{"compound": "hexagonal MgBaPH", "space_group": "P63mc", "system": "-3% biaxial strain in the (0001) plane", "method": "r2SCAN+D3(BJ)", "total energy per atom referenced to zero strain [meV per atom]": 14.94, "average in-plane stress (σ_xx + σ_yy)/2 (tensile > 0) [GPa]": -3.571}
{"compound": "orthorhombic Pd2Pt", "space_group": "Cmcm", "system": "-1.5% uniaxial strain along [001]", "method": "r2SCAN-L", "mean atomic volume [Å^3/atom]": 15.4}
{"compound": "monoclinic Sr9Te2Se", "space_group": "C2/m", "system": "on the lattice of Ba9Te2Se", "method": "r2SCAN meta-GGA", "softest optical mode frequency at q = 0 (negative if unstable) [cm^-1]": 23.75}
{"compound": "AlTa2C MAX phase", "space_group": "P63/mmc", "method": "DFT (PBEsol)", "remark": "without LO-TO splitting", "ω_max(Γ) [cm^-1]": 682}
{"compound": "cubic TiZrBa2S6", "space_group": "Fm-3m", "method": "r2SCAN+rVV10", "computed E_gap [eV]": 0.25}
{"compound": "tetragonal Ir3Ge", "space_group": "I4/mcm", "method": "DFT (PBEsol)", "density of states within about 0.2 eV of the Fermi energy [states/eV per atom]": 0.575, "G_Hill [GPa]": 124.4, "Hill-averaged Young's modulus [GPa]": 329.8, "C11 [GPa]": 492.0, "C12 [GPa]": 212.1, "C13 [GPa]": 229.9}
{"compound": "hexagonal PbTi3", "space_group": "P63/mmc", "method": "HSE12s", "density of states within about 0.2 eV of the Fermi energy [states/eV per atom]": 0.881}
{"compound": "tetragonal Rh2NbMg", "space_group": "P4/mmm", "method": "PET-OMat-S (machine-learned potential)", "formation energy from the elements [eV/atom]": -0.49}
{"compound": "tetragonal Mg2RuSc2", "space_group": "I4/mmm", "method": "PET-OMat-S (machine-learned potential)", "compression modulus [GPa]": 58}
{"compound": "Cu2In", "space_group": "Cmcm", "system": "at 8 GPa", "method": "PET-MAD-S 1.6 (machine-learned potential)", "softest optical mode frequency at q = 0 (negative if unstable) [cm^-1]": 90.78}
{"compound": "monoclinic AlGaS2Se", "space_group": "Cm", "system": "+2.4% uniaxial strain along [010]", "method": "HSE06 hybrid DFT", "computed E_gap [eV]": 2.94}
{"compound": "orthorhombic AlNb", "space_group": "Cmcm", "method": "HSE06 hybrid DFT", "mean atomic volume [Å^3/atom]": 16.7}
{"compound": "AgAlTe2", "space_group": "I-42d", "method": "HSE06 hybrid DFT", "computed E_gap [eV]": 2.06, "expt.": "band gap = 2.35 eV (chalcopyrite)"}
{"compound": "In4AlPAs4", "space_group": "Imm2", "system": "+1% uniaxial strain along [100]", "method": "SOGGA11", "total energy per atom referenced to zero strain [meV per atom]": 0.462, "uniaxial tensile stress (negative in compression) [GPa]": 0.605}
{"compound": "rhombohedral MnCr3Hf2", "space_group": "R-3m", "system": "+2.4% uniaxial strain along [11-20]", "method": "HSE06 hybrid DFT", "density of states within about 0.2 eV of the Fermi energy [states/eV per atom]": 0.417, "total energy per atom referenced to zero strain [meV per atom]": 3.247, "uniaxial tensile stress (negative in compression) [GPa]": 3.542}
{"compound": "orthorhombic Ag2Cs2SiC3", "space_group": "Pmm2", "method": "DFT (PBEsol)", "remark": "doubtful", "reciprocal of the direction-averaged inverse hole effective mass [m_0]": 1.347}
{"compound": "CdBe4SSe4", "space_group": "I-4m2", "method": "PET-OMat-S (machine-learned potential)", "mean atomic volume [Å^3/atom]": 18.8}
{"compound": "Os3As2", "space_group": "P-3m1", "system": "+4.5% shear strain between [0001] and [11-20]", "method": "r2SCAN meta-GGA", "remark": "without LO-TO splitting", "ω_max(Γ) [cm^-1]": 286}
{"compound": "Mg7Ga", "space_group": "Fm-3m", "method": "DFT (PBEsol)", "remark": "without LO-TO splitting", "ω_max(Γ) [cm^-1]": 276}
{"compound": "rhombohedral CuSrGe2", "space_group": "R-3m", "method": "DFT-LDA", "remark": "doubtful: it includes the strain energy of another functional's geometry", "formation energy from the elements [eV/atom]": -0.39}
{"compound": "tetragonal LaFr3F6", "space_group": "I4/m", "method": "HSE06 hybrid DFT", "computed E_gap [eV]": 6.99}
{"compound": "tetragonal Rh4ZrMg2Ge", "space_group": "P4/mmm", "method": "SevenNet-0 (machine-learned potential)", "softest optical mode frequency at q = 0 (negative if unstable) [cm^-1]": 70.53}
{"compound": "tetragonal Al4LiIr5", "space_group": "P4/mmm", "system": "on the lattice of Ir5ZnAl4", "method": "r2SCAN meta-GGA", "phonon-induced electrical resistivity parallel to the basal plane at 300 K [uOhm cm]": 3.006, "phonon resistivity ρ_ph parallel to c at T = 300 K [uOhm cm]": 4.019, "electron-phonon coupling strength λ": 0.136, "electron mean free path at 300 K [nm]": 47.58}
{"compound": "hexagonal GaPtZr", "space_group": "P63/mmc", "system": "+1.5% uniaxial strain along [11-20]", "method": "HSE06 hybrid DFT", "remark": "doubtful", "total energy per atom referenced to zero strain [meV per atom]": 2.830}